First-principles data

r2SCAN+U predicts that GaMn3Li2O8 in No. 12 has a hull distance of 5 meV per atom and a volumetric mass density of 4.47 g/cc.